Task: estimate the DFT-PBEsol result for a neutral Si monovacancy in SiGe₂N₄ [P2₁/m] (28-atom cell).
Answer: average outward displacement of the defect's nearest neighbors 0.061 angstrom and greatest distance moved by any host atom 0.180 angstrom

Task: estimate the DFT-PBEsol result for a neutral Ge monovacancy in GeSi₂O₆ [C2] (36-atom cell).
Answer: average outward displacement of the defect's nearest neighbors -0.169 angstrom and greatest distance moved by any host atom 0.313 angstrom

Q: What does PBE+D3(BJ) give for a neutral Mo monovacancy (site 1 of 2) in NbMo₃S₈ [P6̄m2] (36-atom cell)?
A: The average outward displacement of the defect's nearest neighbors is 0.061 angstrom and the greatest distance moved by any host atom is 0.113 angstrom.

Q: What does DFT-PBEsol give for a neutral S monovacancy (4-fold site) in InAlS₃ [P6₃/mmc] (30-atom cell)?
A: The average outward displacement of the defect's nearest neighbors is 0.019 angstrom and the greatest distance moved by any host atom is 0.988 angstrom.

Task: estimate the DFT (r2SCAN) result for neutral antisite Ti on the Zr sublattice (next to 6 Pt, 5 Si, 2 Ti and 2 Zr) in ordered Zr₀.₇₅Ti₀.₂₅PtSi [Pm] (24-atom cell).
Answer: average outward displacement of the defect's nearest neighbors -0.023 angstrom and greatest distance moved by any host atom 0.063 angstrom

Q: What does rev-vdW-DF2 give for a neutral W monovacancy in NbWTe₄ [P6̄m2] (24-atom cell)?
A: The average outward displacement of the defect's nearest neighbors is -0.071 angstrom and the greatest distance moved by any host atom is 0.154 angstrom.

Task: estimate the DFT-PBEsol result for a neutral N monovacancy (site 3 of 4) in Ti₇NbN₈ [C2/m] (32-atom cell).
Answer: average outward displacement of the defect's nearest neighbors 0.059 angstrom and greatest distance moved by any host atom 0.073 angstrom

Task: estimate the DFT-PBEsol result for a neutral C monovacancy in YC₆ [P6₃/mmc] (42-atom cell).
Answer: average outward displacement of the defect's nearest neighbors 0.055 angstrom and greatest distance moved by any host atom 1.017 angstrom

Task: estimate the DFT (r2SCAN) result for a neutral Sn vacancy in CdSnO3 [R32] (30-atom cell).
Answer: average outward displacement of the defect's nearest neighbors 0.222 angstrom and greatest distance moved by any host atom 0.298 angstrom

Q: What does DFT (r2SCAN) give for a neutral Mo vacancy in beta-MoSi2 [P6222] (27-atom cell)?
A: The average outward displacement of the defect's nearest neighbors is -0.051 angstrom and the greatest distance moved by any host atom is 0.113 angstrom.

Q: What does DFT-PBEsol give for a neutral La vacancy in La2FeAlO6 [R-3] (40-atom cell)?
A: The average outward displacement of the defect's nearest neighbors is 0.191 angstrom and the greatest distance moved by any host atom is 0.234 angstrom.

Q: What does DFT-PBE give for a neutral Si monovacancy in GeSiN₂O [Cm] (30-atom cell)?
A: The average outward displacement of the defect's nearest neighbors is 0.123 angstrom and the greatest distance moved by any host atom is 0.360 angstrom.

Q: What does DFT-PBEsol give for a neutral Pd vacancy in L12 Pd3Fe [Pm-3m] (32-atom cell)?
A: The average outward displacement of the defect's nearest neighbors is -0.049 angstrom and the greatest distance moved by any host atom is 0.068 angstrom.

Q: What does DFT (r2SCAN) give for a neutral Nb monovacancy in Ta₂NbC₃ [P6̄m2] (36-atom cell)?
A: The average outward displacement of the defect's nearest neighbors is 0.062 angstrom and the greatest distance moved by any host atom is 0.109 angstrom.

Q: What does DFT-PBE give for a neutral Mg monovacancy in ordered Mg₀.₂₅Zn₀.₇₅O [P4̄3m] (32-atom cell)?
A: The average outward displacement of the defect's nearest neighbors is 0.211 angstrom and the greatest distance moved by any host atom is 0.211 angstrom.

Task: estimate the DFT-PBE result for a neutral S monovacancy in thenardite (Na₂SO₄) (28-atom cell).
Answer: average outward displacement of the defect's nearest neighbors -0.202 angstrom and greatest distance moved by any host atom 0.203 angstrom

Task: estimate the DFT (LDA) result for a neutral Si monovacancy in ordered Ge₀.₅Si₀.₅SSe [C2] (30-atom cell).
Answer: average outward displacement of the defect's nearest neighbors -0.474 angstrom and greatest distance moved by any host atom 1.968 angstrom

Task: estimate the DFT-PBEsol result for a neutral Te monovacancy in PdPtSTe [Pmm2] (32-atom cell).
Answer: average outward displacement of the defect's nearest neighbors -0.051 angstrom and greatest distance moved by any host atom 0.177 angstrom

Task: estimate the DFT-PBEsol result for neutral antisite Sn on the Zn sublattice in ordered Cd₀.₅Zn₀.₅SnO₃ [R3] (40-atom cell).
Answer: average outward displacement of the defect's nearest neighbors 0.029 angstrom and greatest distance moved by any host atom 0.164 angstrom

Q: What does DFT-PBE give for a neutral Fe monovacancy in rhombohedral BiFeO₃ [R3c] (30-atom cell)?
A: The average outward displacement of the defect's nearest neighbors is 0.232 angstrom and the greatest distance moved by any host atom is 0.280 angstrom.

Task: estimate the DFT-PBEsol result for a neutral Cd vacancy in CdHgZnSe3 [Imm2] (30-atom cell).
Answer: average outward displacement of the defect's nearest neighbors -0.267 angstrom and greatest distance moved by any host atom 0.348 angstrom

Q: What does DFT-PBEsol give for a neutral Si monovacancy (site 5 of 7) in ordered Ge₀.₁₂₅Si₀.₈₇₅ [Pm] (32-atom cell)?
A: The average outward displacement of the defect's nearest neighbors is -0.385 angstrom and the greatest distance moved by any host atom is 0.625 angstrom.

Q: What does DFT-PBEsol give for a neutral Si vacancy in AlNbCSi [R3m] (28-atom cell)?
A: The average outward displacement of the defect's nearest neighbors is -0.030 angstrom and the greatest distance moved by any host atom is 0.135 angstrom.

Task: estimate the PBE+D3(BJ) result for a neutral Se-on-S antisite in HfZrSSe3 [P3m1] (under +0.75% of biaxial strain in the (0001) plane, 24-atom cell).
Answer: average outward displacement of the defect's nearest neighbors 0.032 angstrom and greatest distance moved by any host atom 0.035 angstrom

Q: What does DFT-PBEsol give for a neutral Pd monovacancy in PdCu₂O₄ [C2/c] (28-atom cell)?
A: The average outward displacement of the defect's nearest neighbors is 0.214 angstrom and the greatest distance moved by any host atom is 0.251 angstrom.

Task: estimate the DFT (r2SCAN) result for a neutral Ge monovacancy (3-fold site) in SnSi₄C₃Ge₂ [P3m1] (30-atom cell).
Answer: average outward displacement of the defect's nearest neighbors -0.428 angstrom and greatest distance moved by any host atom 0.464 angstrom

Task: estimate the DFT (r2SCAN) result for a neutral As-on-P antisite (site 1 of 2) in Ga3P2As [P3m1] (24-atom cell).
Answer: average outward displacement of the defect's nearest neighbors 0.054 angstrom and greatest distance moved by any host atom 0.071 angstrom

Q: What does DFT-PBE give for a neutral Ti vacancy in Ti2C [Fd-3m] (24-atom cell)?
A: The average outward displacement of the defect's nearest neighbors is 0.067 angstrom and the greatest distance moved by any host atom is 0.068 angstrom.

Q: What does DFT (r2SCAN) give for a neutral La monovacancy in LaYAl₆ [P6̄m2] (48-atom cell)?
A: The average outward displacement of the defect's nearest neighbors is -0.224 angstrom and the greatest distance moved by any host atom is 0.309 angstrom.

Q: What does DFT-PBEsol give for a neutral Cd monovacancy in ordered Cd₀.₅Zn₀.₅Se₀.₅Te₀.₅ [P3m1] (36-atom cell)?
A: The average outward displacement of the defect's nearest neighbors is -0.234 angstrom and the greatest distance moved by any host atom is 0.238 angstrom.

Q: What does DFT-PBE give for a neutral N vacancy (next to 6 Ti) in Ti2NbMoN4 [P3m1] (32-atom cell)?
A: The average outward displacement of the defect's nearest neighbors is 0.051 angstrom and the greatest distance moved by any host atom is 0.056 angstrom.

Task: estimate the DFT-PBE result for a neutral Ga-on-P antisite (next to 3 Ga and 1 In) in InGaP2 [Pmn21] (under -2.25% of biaxial strain in the (001) plane, 32-atom cell).
Answer: average outward displacement of the defect's nearest neighbors 0.054 angstrom and greatest distance moved by any host atom 0.232 angstrom